Computed values

Task: estimate the PBE+U result for Mg2CoAlO5 (Ima2).
Answer: heat of formation -2.57 eV per atom

Q: What does PBE give for NaK5S3 (P-62m)?
A: The heat of formation is -0.89 eV per atom.

Task: estimate the vdW-DF2 result for SnPI (P3m1).
Answer: heat of formation -0.19 eV per atom

Task: estimate the PBEsol result for Ni3Pd3Mn2 (P4mm).
Answer: heat of formation -0.10 eV per atom

Task: estimate the PET-OMat-S (machine-learned potential) result for TaBiTe4 (P2/m) (remark: doubtful: it includes the strain energy of another functional's geometry).
Answer: heat of formation -0.17 eV per atom

Task: estimate the PW91 result for Ni3Pd (Cmmm).
Answer: heat of formation 0.07 eV per atom

Task: estimate the PBE+rVV10L result for Al2PSb (P-4m2) (remark: doubtful: it includes the strain energy of another functional's geometry).
Answer: heat of formation -0.29 eV per atom

Q: What does PET-OMat-S (machine-learned potential) give for In5PAs2Sb2 (R3m)?
A: The heat of formation is -0.15 eV per atom.

Task: estimate the PBE result for IrCs2Cl3I3 (R3m).
Answer: heat of formation -1.05 eV per atom

Q: What does PBE+D3(BJ) give for NbWS2Se2 (P-6m2)?
A: The heat of formation is -0.85 eV per atom.

Q: What does r2SCAN give for YNaS2 (R-3m)?
A: The heat of formation is -2.18 eV per atom.

Task: estimate the PBE result for Sn2SbAsTe5 (P3m1) (remark: doubtful: it includes the strain energy of another functional's geometry).
Answer: heat of formation -0.15 eV per atom

Task: estimate the revPBE result for NbBiBa2O6 (Pmm2) (remark: doubtful: it includes the strain energy of another functional's geometry).
Answer: heat of formation -2.22 eV per atom

Q: What does LAK give for TiAl2PbO6 (Imm2) (remark: doubtful: it includes the strain energy of another functional's geometry)?
A: The heat of formation is -2.71 eV per atom.

Task: estimate the PET-OMAD-S (machine-learned potential) result for Al2CdSe2Te2 (P1).
Answer: heat of formation -0.54 eV per atom

Q: What does LDA give for SnCoCu2 (Fm-3m) (remark: not the ground state)?
A: The heat of formation is 0.22 eV per atom.

Q: What does PBEsol give for SnNbS4 (Cmmm)?
A: The heat of formation is -0.58 eV per atom.

Q: What does PET-OMat-S (machine-learned potential) give for Li2MgZnH6 (Fm-3m)?
A: The heat of formation is -0.06 eV per atom.

Task: estimate the PBE+D3 result for Hg2H (P-3m1).
Answer: heat of formation 0.40 eV per atom

Task: estimate the r2SCAN+D3(BJ)-ATM result for Ag3Ca3AsP2 (P-62c).
Answer: heat of formation -0.90 eV per atom

Task: estimate the PBE+D3(BJ) result for Ti2N2ClBr (Pmm2).
Answer: heat of formation -1.57 eV per atom

Task: estimate the PBEsol result for Ag3In (Cmmm).
Answer: heat of formation 0.07 eV per atom

Q: What does MACE-MPA-0 (machine-learned potential) give for NiCoSi4 (R-3m)?
A: The heat of formation is -0.43 eV per atom.

Q: What does LDA give for AlCu (P-6m2)?
A: The heat of formation is -0.13 eV per atom.
In experiments on AlCu (C2/m), the formation enthalpy is -9.5 kcal/mol (298 K).